Computed values

Within scalar-relativistic r²SCAN, an isolated neutral S–Cs atom pair (most stable electronic state found) is found to have a highest occupied one-electron energy level at an internuclear separation of 0.25 Å of -3.62 eV, a highest occupied one-electron energy level at an internuclear separation of 0.3 Å of -3.34 eV, a highest occupied one-electron energy level at an internuclear separation of 0.35 Å of -3.19 eV, a highest occupied one-electron energy level at an internuclear separation of 0.4 Å of -2.85 eV, a highest occupied one-electron energy level at an internuclear separation of 0.45 Å of -2.85 eV and a highest occupied one-electron energy level at an internuclear separation of 0.5 Å of -3.99 eV.
an isolated neutral In–I atom pair (most stable electronic state found) was studied in scalar-relativistic r²SCAN, where its highest occupied one-electron energy level at an internuclear separation of 0.35 Å equals -6.28 eV, its highest occupied one-electron energy level at an internuclear separation of 0.4 Å equals -6.22 eV, its highest occupied one-electron energy level at an internuclear separation of 0.45 Å equals -5.39 eV, its highest occupied one-electron energy level at an internuclear separation of 0.5 Å equals -5.17 eV, its highest occupied one-electron energy level at an internuclear separation of 0.6 Å equals -4.87 eV and its highest occupied one-electron energy level at an internuclear separation of 0.7 Å equals -3.62 eV.
Within scalar-relativistic r²SCAN, an isolated neutral Zn–Y atom pair (most stable electronic state found) is found to have a highest occupied one-electron energy level at an internuclear separation of 1.2 Å of -3.10 eV, a highest occupied one-electron energy level at an internuclear separation of 1.3 Å of -3.24 eV, a highest occupied one-electron energy level at an internuclear separation of 1.4 Å of -3.37 eV, a highest occupied one-electron energy level at an internuclear separation of 1.5 Å of -3.47 eV, a highest occupied one-electron energy level at an internuclear separation of 1.6 Å of -3.56 eV and a highest occupied one-electron energy level at an internuclear separation of 1.8 Å of -3.57 eV.
Within scalar-relativistic r²SCAN, an isolated neutral Si–Cl atom pair (most stable electronic state found) is found to have a highest occupied one-electron energy level at an internuclear separation of 1.5 Å of -3.15 eV, a highest occupied one-electron energy level at an internuclear separation of 1.6 Å of -3.38 eV and a highest occupied one-electron energy level at an internuclear separation of 1.8 Å of -3.85 eV.
an isolated neutral N–Re atom pair (most stable electronic state found) was studied in scalar-relativistic r²SCAN, where its highest occupied one-electron energy level at an internuclear separation of 0.5 Å equals -4.44 eV, its highest occupied one-electron energy level at an internuclear separation of 0.6 Å equals -4.33 eV, its highest occupied one-electron energy level at an internuclear separation of 0.7 Å equals -4.01 eV, its highest occupied one-electron energy level at an internuclear separation of 0.8 Å equals -2.86 eV, its highest occupied one-electron energy level at an internuclear separation of 0.9 Å equals -4.01 eV and its highest occupied one-electron energy level at an internuclear separation of 1 Å equals -4.09 eV.
an isolated neutral Tc–Ag atom pair (most stable electronic state found) was studied in scalar-relativistic r²SCAN, where its highest occupied one-electron energy level at an internuclear separation of 2.4 Å equals -3.28 eV.
an isolated pair of neutral He and Tl atoms (lowest electronic state found) was studied in scalar-relativistic r²SCAN, where its highest occupied one-electron energy level at an internuclear separation of 0.35 Å equals -5.13 eV, its highest occupied one-electron energy level at an internuclear separation of 0.4 Å equals -5.08 eV, its highest occupied one-electron energy level at an internuclear separation of 0.45 Å equals -5.05 eV, its highest occupied one-electron energy level at an internuclear separation of 0.5 Å equals -5.03 eV, its highest occupied one-electron energy level at an internuclear separation of 0.6 Å equals -4.96 eV and its highest occupied one-electron energy level at an internuclear separation of 0.7 Å equals -4.51 eV.
an isolated neutral La–Hf atom pair (most stable electronic state found) was studied in scalar-relativistic r²SCAN, where its highest occupied one-electron energy level at an internuclear separation of 0.9 Å equals -3.57 eV, its highest occupied one-electron energy level at an internuclear separation of 1 Å equals -3.31 eV, its highest occupied one-electron energy level at an internuclear separation of 1.1 Å equals -3.26 eV, its highest occupied one-electron energy level at an internuclear separation of 1.2 Å equals -4.02 eV, its highest occupied one-electron energy level at an internuclear separation of 1.3 Å equals -3.80 eV and its highest occupied one-electron energy level at an internuclear separation of 1.4 Å equals -3.23 eV.
an isolated neutral Mg–Y atom pair (most stable electronic state found) was studied in scalar-relativistic r²SCAN, where its highest occupied one-electron energy level at an internuclear separation of 3 Å equals -3.53 eV.
an isolated neutral Ti–Te atom pair (most stable electronic state found) was studied in scalar-relativistic r²SCAN, where its highest occupied one-electron energy level at an internuclear separation of 2 Å equals -4.31 eV and its highest occupied one-electron energy level at an internuclear separation of 2.2 Å equals -4.66 eV.
Within scalar-relativistic r²SCAN, an isolated pair of neutral Xe and Re atoms (lowest electronic state found) is found to have a highest occupied one-electron energy level at an internuclear separation of 2.6 Å of -4.12 eV, a highest occupied one-electron energy level at an internuclear separation of 2.8 Å of -4.16 eV, a highest occupied one-electron energy level at an internuclear separation of 3 Å of -4.28 eV, a highest occupied one-electron energy level at an internuclear separation of 3.25 Å of -4.44 eV, a highest occupied one-electron energy level at an internuclear separation of 3.5 Å of -4.59 eV and a highest occupied one-electron energy level at an internuclear separation of 3.75 Å of -4.71 eV.
Within scalar-relativistic r²SCAN, an isolated neutral Ge–Bi atom pair (most stable electronic state found) is found to have a highest occupied one-electron energy level at an internuclear separation of 0.8 Å of -2.17 eV, a highest occupied one-electron energy level at an internuclear separation of 0.9 Å of -2.25 eV, a highest occupied one-electron energy level at an internuclear separation of 1 Å of -2.57 eV, a highest occupied one-electron energy level at an internuclear separation of 1.1 Å of -3.01 eV, a highest occupied one-electron energy level at an internuclear separation of 1.2 Å of -3.48 eV and a highest occupied one-electron energy level at an internuclear separation of 1.3 Å of -3.94 eV.
an isolated neutral As–Pd atom pair (most stable electronic state found) was studied in scalar-relativistic r²SCAN, where its highest occupied one-electron energy level at an internuclear separation of 0.7 Å equals -5.05 eV, its highest occupied one-electron energy level at an internuclear separation of 0.8 Å equals -5.59 eV, its highest occupied one-electron energy level at an internuclear separation of 0.9 Å equals -5.42 eV, its highest occupied one-electron energy level at an internuclear separation of 1 Å equals -4.83 eV, its highest occupied one-electron energy level at an internuclear separation of 1.1 Å equals -5.21 eV and its highest occupied one-electron energy level at an internuclear separation of 1.2 Å equals -5.10 eV.
Within scalar-relativistic r²SCAN, an isolated neutral Nb–Lu atom pair (most stable electronic state found) is found to have a highest occupied one-electron energy level at an internuclear separation of 1.4 Å of -3.41 eV, a highest occupied one-electron energy level at an internuclear separation of 1.5 Å of -3.36 eV, a highest occupied one-electron energy level at an internuclear separation of 1.6 Å of -3.26 eV, a highest occupied one-electron energy level at an internuclear separation of 1.8 Å of -3.00 eV, a highest occupied one-electron energy level at an internuclear separation of 2 Å of -3.67 eV and a highest occupied one-electron energy level at an internuclear separation of 2.2 Å of -3.41 eV.
Within scalar-relativistic r²SCAN, an isolated neutral Mn–Sr atom pair (most stable electronic state found) is found to have a highest occupied one-electron energy level at an internuclear separation of 0.6 Å of -2.69 eV, a highest occupied one-electron energy level at an internuclear separation of 0.7 Å of -2.48 eV, a highest occupied one-electron energy level at an internuclear separation of 0.8 Å of -3.01 eV, a highest occupied one-electron energy level at an internuclear separation of 0.9 Å of -4.75 eV, a highest occupied one-electron energy level at an internuclear separation of 1 Å of -4.90 eV and a highest occupied one-electron energy level at an internuclear separation of 1.1 Å of -4.60 eV.
Within scalar-relativistic r²SCAN, an isolated neutral Te–Bi atom pair (most stable electronic state found) is found to have a highest occupied one-electron energy level at an internuclear separation of 1.5 Å of -2.96 eV, a highest occupied one-electron energy level at an internuclear separation of 1.6 Å of -3.11 eV, a highest occupied one-electron energy level at an internuclear separation of 1.8 Å of -3.37 eV, a highest occupied one-electron energy level at an internuclear separation of 2 Å of -3.66 eV, a highest occupied one-electron energy level at an internuclear separation of 2.2 Å of -3.97 eV and a highest occupied one-electron energy level at an internuclear separation of 2.4 Å of -4.28 eV.
Within scalar-relativistic r²SCAN, an isolated pair of neutral Hf and Re atoms (lowest electronic state found) is found to have a highest occupied one-electron energy level at an internuclear separation of 1.6 Å of -4.13 eV, a highest occupied one-electron energy level at an internuclear separation of 1.8 Å of -4.20 eV and a highest occupied one-electron energy level at an internuclear separation of 2 Å of -3.71 eV.
an isolated neutral O–Se atom pair (most stable electronic state found) was studied in scalar-relativistic r²SCAN, where its highest occupied one-electron energy level at an internuclear separation of 0.15 Å equals -2.56 eV, its highest occupied one-electron energy level at an internuclear separation of 0.2 Å equals -3.02 eV, its highest occupied one-electron energy level at an internuclear separation of 0.25 Å equals -3.25 eV, its highest occupied one-electron energy level at an internuclear separation of 0.3 Å equals -3.25 eV, its highest occupied one-electron energy level at an internuclear separation of 0.35 Å equals -3.79 eV and its highest occupied one-electron energy level at an internuclear separation of 0.4 Å equals -4.32 eV.
Within scalar-relativistic r²SCAN, an isolated pair of neutral Mo and Cd atoms (lowest electronic state found) is found to have a highest occupied one-electron energy level at an internuclear separation of 1.4 Å of -4.19 eV, a highest occupied one-electron energy level at an internuclear separation of 1.5 Å of -3.87 eV, a highest occupied one-electron energy level at an internuclear separation of 1.6 Å of -3.67 eV, a highest occupied one-electron energy level at an internuclear separation of 1.8 Å of -3.65 eV, a highest occupied one-electron energy level at an internuclear separation of 2 Å of -3.83 eV and a highest occupied one-electron energy level at an internuclear separation of 2.2 Å of -3.97 eV.
an isolated neutral Al–Zn atom pair (most stable electronic state found) was studied in scalar-relativistic r²SCAN, where its highest occupied one-electron energy level at an internuclear separation of 0.2 Å equals -3.86 eV, its highest occupied one-electron energy level at an internuclear separation of 0.25 Å equals -3.10 eV, its highest occupied one-electron energy level at an internuclear separation of 0.3 Å equals -3.10 eV, its highest occupied one-electron energy level at an internuclear separation of 0.35 Å equals -3.34 eV, its highest occupied one-electron energy level at an internuclear separation of 0.4 Å equals -4.43 eV and its highest occupied one-electron energy level at an internuclear separation of 0.45 Å equals -5.68 eV.
an isolated neutral H–Ge atom pair (most stable electronic state found) was studied in scalar-relativistic r²SCAN, where its highest occupied one-electron energy level at an internuclear separation of 0.05 Å equals -6.23 eV, its highest occupied one-electron energy level at an internuclear separation of 0.07 Å equals -6.20 eV, its highest occupied one-electron energy level at an internuclear separation of 0.1 Å equals -6.17 eV, its highest occupied one-electron energy level at an internuclear separation of 0.125 Å equals -6.15 eV, its highest occupied one-electron energy level at an internuclear separation of 0.15 Å equals -6.11 eV and its highest occupied one-electron energy level at an internuclear separation of 0.2 Å equals -6.06 eV.
Within scalar-relativistic r²SCAN, an isolated pair of neutral V and Co atoms (lowest electronic state found) is found to have a highest occupied one-electron energy level at an internuclear separation of 0.5 Å of -4.53 eV, a highest occupied one-electron energy level at an internuclear separation of 0.6 Å of -3.98 eV, a highest occupied one-electron energy level at an internuclear separation of 0.7 Å of -4.02 eV, a highest occupied one-electron energy level at an internuclear separation of 0.8 Å of -4.15 eV, a highest occupied one-electron energy level at an internuclear separation of 0.9 Å of -3.16 eV and a highest occupied one-electron energy level at an internuclear separation of 1 Å of -3.33 eV.
an isolated neutral Br–Ta atom pair (most stable electronic state found) was studied in scalar-relativistic r²SCAN, where its highest occupied one-electron energy level at an internuclear separation of 0.35 Å equals -2.80 eV, its highest occupied one-electron energy level at an internuclear separation of 0.4 Å equals -2.69 eV, its highest occupied one-electron energy level at an internuclear separation of 0.45 Å equals -3.16 eV, its highest occupied one-electron energy level at an internuclear separation of 0.5 Å equals -3.25 eV, its highest occupied one-electron energy level at an internuclear separation of 0.6 Å equals -3.88 eV and its highest occupied one-electron energy level at an internuclear separation of 0.7 Å equals -3.94 eV.
Within scalar-relativistic r²SCAN, an isolated pair of neutral Co and As atoms (lowest electronic state found) is found to have a highest occupied one-electron energy level at an internuclear separation of 0.6 Å of -4.57 eV, a highest occupied one-electron energy level at an internuclear separation of 0.7 Å of -5.09 eV, a highest occupied one-electron energy level at an internuclear separation of 0.8 Å of -5.52 eV, a highest occupied one-electron energy level at an internuclear separation of 0.9 Å of -4.76 eV, a highest occupied one-electron energy level at an internuclear separation of 1 Å of -4.87 eV and a highest occupied one-electron energy level at an internuclear separation of 1.1 Å of -4.46 eV.
an isolated neutral N–As atom pair (most stable electronic state found) was studied in scalar-relativistic r²SCAN, where its highest occupied one-electron energy level at an internuclear separation of 0.4 Å equals -2.90 eV, its highest occupied one-electron energy level at an internuclear separation of 0.45 Å equals -2.85 eV, its highest occupied one-electron energy level at an internuclear separation of 0.5 Å equals -2.92 eV, its highest occupied one-electron energy level at an internuclear separation of 0.6 Å equals -2.43 eV, its highest occupied one-electron energy level at an internuclear separation of 0.7 Å equals -2.68 eV and its highest occupied one-electron energy level at an internuclear separation of 0.8 Å equals -2.84 eV.
an isolated neutral Si–Ni atom pair (most stable electronic state found) was studied in scalar-relativistic r²SCAN, where its highest occupied one-electron energy level at an internuclear separation of 0.2 Å equals -5.11 eV, its highest occupied one-electron energy level at an internuclear separation of 0.25 Å equals -3.81 eV, its highest occupied one-electron energy level at an internuclear separation of 0.3 Å equals -3.53 eV, its highest occupied one-electron energy level at an internuclear separation of 0.35 Å equals -3.39 eV, its highest occupied one-electron energy level at an internuclear separation of 0.4 Å equals -4.25 eV and its highest occupied one-electron energy level at an internuclear separation of 0.45 Å equals -5.28 eV.
an isolated neutral O–Pt atom pair (most stable electronic state found) was studied in scalar-relativistic r²SCAN, where its highest occupied one-electron energy level at an internuclear separation of 0.2 Å equals -6.38 eV, its highest occupied one-electron energy level at an internuclear separation of 0.25 Å equals -6.34 eV, its highest occupied one-electron energy level at an internuclear separation of 0.3 Å equals -5.80 eV, its highest occupied one-electron energy level at an internuclear separation of 0.35 Å equals -5.34 eV, its highest occupied one-electron energy level at an internuclear separation of 0.4 Å equals -5.16 eV and its highest occupied one-electron energy level at an internuclear separation of 0.45 Å equals -4.91 eV.
Within scalar-relativistic r²SCAN, an isolated pair of neutral C and Ag atoms (lowest electronic state found) is found to have a highest occupied one-electron energy level at an internuclear separation of 0.15 Å of -6.00 eV, a highest occupied one-electron energy level at an internuclear separation of 0.2 Å of -5.44 eV, a highest occupied one-electron energy level at an internuclear separation of 0.25 Å of -5.50 eV, a highest occupied one-electron energy level at an internuclear separation of 0.3 Å of -5.49 eV, a highest occupied one-electron energy level at an internuclear separation of 0.35 Å of -5.15 eV and a highest occupied one-electron energy level at an internuclear separation of 0.4 Å of -4.86 eV.
Within scalar-relativistic r²SCAN, an isolated neutral Co–I atom pair (most stable electronic state found) is found to have a highest occupied one-electron energy level at an internuclear separation of 0.7 Å of -6.20 eV, a highest occupied one-electron energy level at an internuclear separation of 0.8 Å of -5.66 eV, a highest occupied one-electron energy level at an internuclear separation of 0.9 Å of -6.01 eV, a highest occupied one-electron energy level at an internuclear separation of 1 Å of -6.30 eV, a highest occupied one-electron energy level at an internuclear separation of 1.1 Å of -5.69 eV and a highest occupied one-electron energy level at an internuclear separation of 1.2 Å of -5.17 eV.
an isolated neutral N–Fe atom pair (most stable electronic state found) was studied in scalar-relativistic r²SCAN, where its highest occupied one-electron energy level at an internuclear separation of 0.4 Å equals -4.58 eV, its highest occupied one-electron energy level at an internuclear separation of 0.45 Å equals -4.63 eV, its highest occupied one-electron energy level at an internuclear separation of 0.5 Å equals -3.78 eV, its highest occupied one-electron energy level at an internuclear separation of 0.6 Å equals -3.26 eV, its highest occupied one-electron energy level at an internuclear separation of 0.7 Å equals -3.23 eV and its highest occupied one-electron energy level at an internuclear separation of 0.8 Å equals -3.39 eV.
Within scalar-relativistic r²SCAN, an isolated neutral Ag–Sb atom pair (most stable electronic state found) is found to have a highest occupied one-electron energy level at an internuclear separation of 0.35 Å of -4.04 eV, a highest occupied one-electron energy level at an internuclear separation of 0.4 Å of -4.85 eV, a highest occupied one-electron energy level at an internuclear separation of 0.45 Å of -5.23 eV, a highest occupied one-electron energy level at an internuclear separation of 0.5 Å of -6.14 eV, a highest occupied one-electron energy level at an internuclear separation of 0.6 Å of -4.58 eV and a highest occupied one-electron energy level at an internuclear separation of 0.7 Å of -4.02 eV.
Within scalar-relativistic r²SCAN, an isolated pair of neutral Se and In atoms (lowest electronic state found) (remark: the basis may hold a barely bound electron too tightly) is found to have a highest occupied one-electron energy level at an internuclear separation of 0.4 Å of -0.60 eV.